DFT results

Task: estimate the DFT (PBEsol) result for intermetallic SrIrSn in No. 129.
Answer: volume 24.9 Å³/atom

Task: estimate the DFT-LDA result for TaMoNiPt in Pmmm.
Answer: theoretical band gap 0.00 eV

Q: What does rSCAN give for CeFeGe₃ (cerium iron germanide) in No. 107 ([001] axis strained uniaxially by +2%)?
A: The energy relative to the unstrained cell is 2.820 meV/atom and the uniaxial stress, positive in tension is 3.007 GPa.

Task: estimate the DFT (PBEsol) result for K₂TiRuF₆ (potassium titanium ruthenium fluoride) in No. 225 (remark: doubtful).
Answer: elastic constant C11 61.35 GPa, elastic constant C12 54.40 GPa, elastic constant C44 -2.75 GPa and largest spin moment on one atom 2.259 μB

Task: estimate the r2SCAN meta-GGA result for NbVIr2 in P4/mmm.
Answer: lattice constant a 2.819 Å, lattice constant c 7.409 Å, density 14.90 g/cm³ and mean distance to the nearest neighbour 2.658 Å

Q: What does DFT (PBEsol) give for Cu2 Ni1 P4 Pt1 Sr4 in No. 44 ((001) biaxial strain, ε∥ = +2%, ε⊥ = 0) (remark: doubtful)?
A: The density of states within about 0.4 eV of the Fermi level is 0.334 states/eV per atom.

Q: What does rMS-RPBEl give for dhcp Pd (under uniaxial strain of +1.6% in the [112̄0] direction, other dimensions fixed)?
A: The density of states within about 0.2 eV of the Fermi level is 2.117 states/eV per atom, the mean Fermi velocity is 2.418 10⁵ m/s, the energy relative to the unstrained cell is 2.777 meV/atom and the uniaxial stress, positive in tension is 3.412 GPa.

Q: What does DFT-LDA give for Ag2 S3 Sc2 Se1 in No. 5 ((001) biaxial strain, ε∥ = +2%, ε⊥ = 0)?
A: The theoretical smallest direct gap is 2.008 eV.